Calculated properties

| Formula | Space group | System | Theory | Remark | Result |
|---|---|---|---|---|---|
| CH3-precovered Rh(111) (6.0 CH3 per nm²) with adsorbed RhF6 | - | slab cell with a surface area of 1.01 nm² | optB88-vdW//rev-vdW-DF2 | the same calculation in rev-vdW-DF2 missed its lab check on clean surfaces; the search may have missed a lower arrangement of the layer | adsorption energy (negative if bound) -5.18 eV; change in adsorption energy from the clean surface (positive if weaker) -0.87 eV |
| NbAl3 | I4/mmm | B hopping between interstitial positions, fastest diffusion direction, nearly isotropic, p(B2H6) = p(H2) = 1 bar, assuming a dilute solution and no compound formation | r2SCAN+rVV10 + harmonic transition-state theory on rescaled r2SCAN geometries and vibrations | not checked against measurements | log10 of the permeability in atoms/(m s) (100 °C) -24.1; log10 of the permeability in atoms/(m s) (400 °C) -1.0; log10 of the permeability in atoms/(m s) (800 °C) 10.1 |
| a Si dangling bond (backed by three O) near the interface of SiO2 on Si0.75Ge0.25(110) strained to Si | - | 4.3 Å into the amorphous SiO2 from interface 2, total charge 0, reaction: Si• + HCl → Si-Cl + H | r2SCAN+rVV10 + transition-state theory with a kT/h prefactor | one path at one site in one model; an end point may not be fully relaxed; a higher saddle may be missing; not checked against measurements | log10 of the zero-point-corrected forward rate per second (at 125 °C) 4.6; log10 of the zero-point-corrected forward rate per second (at 400 °C) 8.2; log10 of the zero-point-corrected reverse rate per second (at 125 °C) -8.2; log10 of the zero-point-corrected reverse rate per second (at 400 °C) 0.6 |
| dissociation of adsorbed CH3CH2I into adsorbed C2H5 and I on Br-precovered Mo(110) (5.3 Br atoms per nm²) | - | slab cell with a surface area of 1.12 nm² | rev-vdW-DF2 | this method missed its lab check on clean surfaces' barriers; the layer rearranges into a higher form than its reference, and a lower one may exist; any barrier to entering the layer is left out | energy of the transition state relative to the gas-phase reactant -0.45 eV |
| ZnSe (F-43m) with In on 1.56% of the Zn sites (3.4×10²⁰ cm⁻³) | - | periodic array of neutral dopants, at the undoped r2SCAN lattice, no spin-orbit coupling | r²SCAN | not checked against measurements | Fermi level above the conduction band edge (undoped host with as many electrons in rigid bands) 0.876 eV; density of states at the Fermi level (undoped host with as many electrons in rigid bands) 8.8e+20 per eV per cm³ |
| β-Si3N4 (0001) surface without adsorbates | - | Si atom (in C5H16NSi2; bonded to N and 2 C, and to N of the surface) of reacted SiMe3(NHSiMe3) (split into C5H16NSi2 (on N and Si) and CH3 (on Si)), coverage 0.67 × 10¹⁴ cm⁻² | PBEsol ΔSCF on r2SCAN+rVV10 geometries | not checked against measurements; the surface is metastable, as it has a lower form; other products may be lower | core-level Si 2p3/2 binding-energy shift (relative to Si bonded to N and 3 C in gaseous SiMe3(NHSiMe3)) 1.11 eV |
| amorphous In-Ga-Zn oxide (In:Ga:Zn = 2:1:2) | - | Ga atom (bonded to 5 O at 1.84 to 2.10 Å), defect-free, quenched sample 6 | HSE06 on r2SCAN geometries | such values missed their lab check; a learned potential made the glass | quadrupole coupling C_Q of ⁷¹Ga -22.6 MHz |
| one P atom on free-standing monolayer 1H-WS2 with two S vacancies, one in each face and as close as they can be | - | as landed | r2SCAN+rVV10 | - | harmonic wavenumber of the guest with the sheet held still (highest mode) 378 cm-1; harmonic wavenumber of the guest with the sheet held still (2nd highest mode) 375 cm-1; harmonic wavenumber of the guest with the sheet held still (3rd highest mode) 374 cm-1 |
| amorphous In-Ga-Zn-O (In:Ga:Zn = 10:1:1) | - | O atom (bonded to 4 In; 3.70 Å from the defect) at interstitial H (charge -1; as a hydroxyl; nearest metals In at 2.7 Å, In at 2.8 Å, Zn at 2.9 Å, In at 3.2 Å and In at 3.3 Å) | r²SCAN | not checked against measurements; a learned potential made the glass; it may ionize in a larger cell; metals trap two of the electrons, and in HSE06 such forms are almost never as stable as charge +1; without the cell's charged background, about 0.2 eV higher per unit of positive charge; with the core hole its sign may differ | initial-state O 1s binding-energy shift (relative to its element's mean in the defect-free film) 0.15 eV; initial-state O 1s binding-energy shift (relative to the same atom without the defect) 0.05 eV |
| reaction SiHCl3* → SiHCl2* + Cl* on Si-terminated MnP-type RhSi(011) (axes b < a < c) precovered with 3.8 PF3 per nm² | - | slab cell with a surface area of 1.58 nm² | harmonic transition-state theory on rev-vdW-DF2 | this method missed its lab check on clean surfaces' barriers; may be too fast, as any rise to the separated fragments isn't counted | log10 of the forward rate constant in s⁻¹ (200 °C) -2.4; log10 of the forward rate constant in s⁻¹ (300 °C) 0.1; log10 of the forward rate constant in s⁻¹ (400 °C) 1.9; log10 of the reaction probability per collision from the gas (300 °C, if the layer doesn't block it) -12.9 |
| gas-phase conversion of Ga(C2H5)2(CH3O) to Ga(C2H5)(CH3O)2 via protonolysis by CH3OH with release of C2H6 | - | - | ωB97X-D3(BJ) | - | activation entropy at 298 K and 1 bar (from separated reactants, singlet path) -176.3 J/(mol K); zero-point contribution to the activation enthalpy (from separated reactants, singlet path) -4.5 kJ/mol |
| (101)-oriented α-cristobalite SiO2 with a single-silanol surface concentration of 4.9 × 10¹⁴ cm⁻² | - | Mn atom (in C5H5Mn; bonded to 5 C, and to 2 O of the surface) of the adsorbed product of the step O-H* + MnCp2 → O-Mn(C5H5)* + CpH, coverage 0.61 × 10¹⁴ cm⁻² | r2SCAN ΔSCF on r2SCAN+rVV10 geometries | not checked against measurements; the product may have lower forms; about the mean of a spin-split line; less sure for a transition metal in a compound | initial-state part of the Mn 2p3/2 shift (relative to Mn bonded to 8 C in gaseous Mn(MeCp)(CO)3) -0.89 eV |
| rutile SnO2 | P4_2/mnm | Sn-site Y, total magnetic moment 1 μB for q = 0 and 0 μB for q = -1 | HISS | such values missed their lab check | effective phonon energy (charge 0, along the 0/-1 configuration coordinate) 27 meV; relaxation energy (charge -1, from the geometry of charge 0) 1.46 eV; Huang Rhys factor (charge -1, from the geometry of charge 0) 42; effective phonon energy (charge -1, along the 0/-1 configuration coordinate) 31 meV; emission width at 0 K (electron capture at charge 0) 0.55 eV |
| 4H-SiC | - | defect pair of Si-site Ge and Si-site Mg, hk configuration on Si sites, total magnetic moment 3 μ_B for q = +1 and 2 μ_B for q = 0 | r²SCAN | the pair isn't bound at some charges; such values missed their lab check | relaxation energy (charge +1, from the geometry of charge 0) 0.19 eV; Huang Rhys factor (charge +1, from the geometry of charge 0) 2.7; effective phonon energy (charge +1, along the +1/0 configuration coordinate) 52 meV; relaxation energy (charge 0, from the geometry of charge +1) 0.18 eV; Huang Rhys factor (charge 0, from the geometry of charge +1) 2.5; effective phonon energy (charge 0, along the +1/0 configuration coordinate) 53 meV |
| NiAl | Pm-3m | Ni-site Ca, chemical potentials bounded by the elemental phases or spontaneous vacancy formation, competing compounds not considered | PBEsol on r2SCAN geometries | not checked against measurements; may not be converged with the cell's size | solution energy (Ni-rich, Ca from bulk Ca) 3.92 eV; solution energy (Al-rich, Ca from bulk Ca) 2.80 eV |
| amorphous In-Ga-Zn-O (In:Ga:Zn = 1:4:1) | - | O atom (bonded to 2 In, 1 Ga and 1 Zn; 3.39 Å from the defect) at an O vacancy holding one H (charge +1; as H on metal; the missing O was bonded to 2 Ga; nearest metals Ga at 1.8 Å, Ga at 2.4 Å, Zn at 2.7 Å, Ga at 2.9 Å and Zn at 3.0 Å) | r²SCAN | such values missed their lab check; a learned potential made the glass | quadrupole coupling C_Q of ¹⁷O -3.23 MHz; field-gradient asymmetry η 0.74 |
| amorphous InGaZnO4 | - | H atom (neighbours Ga at 1.70 Å (which has 5 O), In at 1.88 Å (4 O); nearest O at 2.31 and 2.37 Å) at an O vacancy with one H 2.9 Å away (charge 0; as H on metal; the missing O was bonded to 3 In and 1 Ga; the metals nearest to the vacant site are In at 1.8 Å, In at 2.2 Å, Ga at 2.2 Å, In at 3.4 Å and In at 3.6 Å) | LAK on r2SCAN geometries | a learned potential made the glass; it may ionize in a larger cell; this form is never the stable one in HSE06 | net s spin on the atom (in its PAW sphere) 0.035 electrons |
| MgO | Fm-3m | F on O's site next to a vacancy of Mg, charge +2, spin 3/2, about C2v symmetry, nucleus: O with 6 Mg at 2.08 to 2.14 Å, 5.12 Å from the atom with the most spin, mean of 2 alike | HSE06 | HSE06, which gave the structure, may spread the hole too far | net p spin on the atom (in its PAW sphere) 0.026 electrons |
| hydroxylated monoclinic HfO2(-111) surface with terminal and bridging OH densities of 2.3 and 2.3 nm⁻², respectively | - | reaction O-H* + Mn(iPr-amd)2 → O-Mn(iPr-amd)* + HiPr-amd (first ligand exchange; iPr-amd = N,N'-diisopropylacetamidinato), in-plane supercell area 1.31 nm² | transition-state theory on HSE06-D3(BJ)//r2SCAN+rVV10 | r2SCAN+rVV10 missed its lab check on barriers; a barrierless path may exist; crowded by its periodic images; the products lie above the transition state | log10 of the rate constant of crossing the barrier in s⁻¹ (from the adsorbed state, 100 °C) 8.8; log10 of the rate constant of crossing the barrier in s⁻¹ (from the adsorbed state, 200 °C) 9.7; log10 of the rate constant of crossing the barrier in s⁻¹ (from the adsorbed state, 300 °C) 10.2; log10 of the rate constant of crossing the barrier in s⁻¹ (from the adsorbed state, 400 °C) 10.6 |
| pseudomorphic Al0.25Ga0.75N on GaN(0001) | - | Al atom (bonded to 3 N at 1.87 to 1.91 Å; 1.9 Å from the defect's centre; 1.0 Å into the Al0.25Ga0.75N from the interface at the N face (000-1) of GaN) at an N vacancy (charge 0; spin moment 1 μB; 1.6 Å into the Al0.25Ga0.75N from the interface at the N face (000-1) of GaN) in a stack | r2SCAN ΔSCF on HSE06 geometries | atoms' shifts narrowly missed their lab check; one small model of the interface; the alloy is an ordered stand-in; the mean of any spin-split line; includes a move of the unpaired electrons, which photoemission may not show; the frozen core made Al's shifts 12% off in test molecules | core-level Al 2p binding-energy shift (relative to the mean line inside the Al0.25Ga0.75N without the defect) -0.05 eV |
| oxygen vacancy in amorphous indium–tin oxide (In:Sn atomic ratio 1:1) | - | - | HSE06 | a learned potential made the glass; not checked against measurements | standard deviation over sites of the lowest single-hop barrier (charge +2, the vacancy moves) 0.26 eV |
| dissociation of adsorbed SiH2I2 into adsorbed SiH2I and adsorbed I on the Si-terminated (011) surface of IrSi (b < a < c setting) precovered with 7.6 Si per nm² | - | slab cell with a surface area of 1.57 nm² | rev-vdW-DF2 | not checked against measurements; the surface itself rearranges | reaction energy (each species adsorbed separately) -1.08 eV |
| amorphous gallium-zinc oxide (1:1 Ga:Zn) | - | O atom (neighbours Ga at 1.80 Å (which has 4 O), Zn at 1.91 Å (4 O), Zn at 1.91 Å (4 O); 3.32 Å from the defect) at an O vacancy (charge +2; the missing O was bonded to 1 Ga and 2 Zn; nearest metals Zn at 2.5 Å, Zn at 2.5 Å, Ga at 2.8 Å, Ga at 3.1 Å and Ga at 3.4 Å), 1 eV smearing, energy calibration from the experimental ZnO peak position | r2SCAN with half a core hole | such values missed their lab check; a learned potential made the glass; includes a lasting rearrangement of the glass | onset of the O K-edge absorption (where the cross-section reaches 0.25 Mb) 532.20 eV; centroid of the O K-edge absorption (over 528 to 548 eV) 539.01 eV; peak energy of the O K-edge absorption (1st of 3 peaks) 535.4 eV; peak energy of the O K-edge absorption (2nd of 3 peaks) 538.2 eV; peak energy of the O K-edge absorption (3rd of 3 peaks) 539.8 eV |
| V_O near the Al2SiO5/GaN(0001) interface | - | 1.1 Å into the amorphous Al2SiO5 from interface 2, the N face, (000-1), of GaN against Al2SiO5, total charge 0, reaction: among the atoms of the O vacancy + H2, a step that breaks Al-Si and H-H and forms Al-H, Al-H, Al-H, O-Si and Si-H | r2SCAN+rVV10 | one path at one site in one model; not checked against measurements | energy of the initial state relative to the neutral site alone and H2 in the gas 0.04 eV; energy of the final state relative to the neutral site alone and H2 in the gas -0.15 eV |
| CH3CH(CH3)CH3 on the (001) face of Al/Cu-terminated η2-CuAl in the b < c < a setting | - | - | detailed balance with unit sticking on rev-vdW-DF2 | this method missed its lab check on binding energies | log10 of the desorption rate constant in s⁻¹ (200 °C) 11.4; log10 of the desorption rate constant in s⁻¹ (300 °C) 12.0; log10 of the desorption rate constant in s⁻¹ (400 °C) 12.3 |
| glassy In2O3 | - | In atom (bonded to 5 O at 2.10 to 2.22 Å), sample 7, generated by quenching, no defect introduced | r²SCAN | such values missed their lab check, which had only other elements; a learned potential made the glass | quadrupole coupling C_Q of ¹¹⁵In -155 MHz; field-gradient asymmetry η 0.48 |
| amorphous Ta2O5 between TiN(001) electrodes | - | Ta atom (bonded to 5 O at 1.88 to 2.19 Å; 3.4 Å into the amorphous Ta2O5 from the electrode's outer plane) in a stack | PBEsol ΔSCF on r2SCAN geometries | atoms' shifts narrowly missed their lab check; one small model of the interface; a final state screened by an electron from the metal, up to 1 eV under the poorly screened one; the oxide's binding energies are probably too high | difference of the Ta 4f binding energy from that of gaseous TaF5 (the solid's counted from the Fermi level, and the gas's from the vacuum level) -9.95 eV |
| reaction Ni(CH3C(O)CHC(CH2)O)(acac)* → Ni(acac)* + CH3C(O)CHC(CH2)O* on Ni/Si-terminated NiSi(010) (axes b < a < c) | - | acac: acetylacetonate | harmonic transition-state theory on optB88-vdW//rev-vdW-DF2 | the same calculation in rev-vdW-DF2 missed its lab check on barriers; the surface itself rearranges; a lower path, on which other bonds change too, may exist | log10 of the forward rate constant in s⁻¹ (200 °C) 8.5; log10 of the forward rate constant in s⁻¹ (300 °C) 9.2; log10 of the forward rate constant in s⁻¹ (400 °C) 9.7; log10 of the backward rate constant in s⁻¹ (300 °C, per site at unit coverages) 6.2 |
| zinc-blende ZnS(110), one H2S per outermost Zn, one in three present as SH + H | - | etch step *Zn + *SH + HCl(g) + H2O(g) → *Zn-Cl + H2O(g) + H2S(g) (HCl turning SH into H2S, with H2O as the proton's relay), 1.22 nm² slab cell | transition-state theory on HSE06-D3(BJ)//r2SCAN+rVV10 | not checked against measurements; the reference surface relaxed to a lower form | log10 of the rate constant of crossing the barrier in s⁻¹ (from the adsorbed state, 25 °C) 2.2; log10 of the rate constant of crossing the barrier in s⁻¹ (from the adsorbed state, 250 °C) 7.2; log10 of the rate constant of crossing the barrier in s⁻¹ (from the adsorbed state, 600 °C) 10.0 |
| P substituting for one Si atom at a depth of 5.0 Å in Si/Ti-terminated TiSi(210) | - | in the b < c < a setting | RPBE on rescaled rev-vdW-DF2 geometries | the same calculation in rev-vdW-DF2 missed its lab check on pure metals | substitution energy (P taken from gaseous PH3 minus 3/2 H2, Si returned to solid Si) -0.29 eV |
| the gas-phase abstraction Pt(CH3)2(CO)2 + O → Pt(CH2)(CH3)(CO)2 + OH | - | - | CCSD(T)//ωB97X-D3(BJ) | the same calculation in ωB97M-V missed its lab check on transition metals' reaction enthalpies | reaction enthalpy at 298 K -18.1 kJ/mol |
| monoclinic P21/c ZrO2 doped with 6.25% Sn on the cation sites | - | lattice-matched to the polar phase's (111) plane under +2% biaxial strain, own minimum-energy orientation, cation disorder from a single Zr30Sn2O64 SQS | HSE06 on r2SCAN+rVV10 geometries | not checked against measurements | highest filled level relative to the polar Pca21 film's (aligned at the anions) -0.16 eV; lowest empty level relative to the polar Pca21 film's (aligned at the anions) -0.14 eV |